{"compound": "HfVW", "space_group": "Imma", "system": "(013) surface", "method": "r2SCAN meta-GGA", "vacuum work function [eV]": 3.94}
{"compound": "Cd1 Mg2 Se3", "space_group": "Cmc2_1", "method": "G₀W₀@r²SCAN (with r²SCAN's spin-orbit coupling added)", "calculated minimum direct band gap (G0W0+SOC) [eV]": 3.54, "lowest direct bandgap relative to the fundamental bandgap (one-shot GW with spin-orbit interaction) [eV]": 0.00}
{"compound": "δ-Pd2Al3", "space_group": "P-3m1", "system": "(01-11) slab, slab: large", "method": "BEEF-vdW, on RPBE's structures", "ΔE_ads of H* (DFT, BEEF-vdW) [eV]": 0.164, "adsorption energy ΔE_ads of CO calculated with the BEEF-vdW functional [eV]": -0.53, "hydrogen adsorption energy minus CO adsorption energy calculated with the BEEF-vdW functional [eV]": 0.69}
{"compound": "LuTaO4 (lutetium tantalate)", "space_group": "P2/c", "system": "O_Lu center", "method": "the study of a defect (r²SCAN, against HSE06's band edges)", "energy of formation of the defect with the Fermi energy at the gap centre, in the growth limit that favours it [eV]": 4.25}
{"compound": "Cu1 La1 Rh1", "space_group": "Pnma", "method": "r2SCAN meta-GGA", "modulus of rigidity (G) [GPa]": 27, "elastic modulus [GPa]": 73}
{"compound": "Au1 Ru1 Sb6", "space_group": "C2/m", "method": "r²SCAN+rVV10", "V/N [Å3/atom]": 26.4}
{"compound": "MgBeSi2P4", "space_group": "I-42m", "method": "an optimally tuned hybrid", "calculated energy band gap [eV]": 1.62}
{"compound": "chalcopyrite magnesium silicon phosphide", "space_group": "I-42d", "system": "V_Mg[0] center, magnesium-rich environment", "method": "r2SCAN meta-GGA", "E_form [eV]": 4.29}
{"compound": "Ca8AlCr7F40", "space_group": "P-1", "method": "r²SCAN+U", "compression modulus [GPa]": 76}
{"compound": "Al1 C1 Mn3", "space_group": "Pm-3m", "method": "r2SCAN meta-GGA", "ΔEf [eV atom⁻¹]": -0.18}
{"compound": "In2 Mg3 Sr1", "space_group": "C2/m", "method": "r²SCAN+rVV10", "compression modulus [GPa]": 38}
{"compound": "Ge2 Na4 Se5", "space_group": "P-1", "method": "r²SCAN+rVV10", "ΔEf [eV atom⁻¹]": -0.95}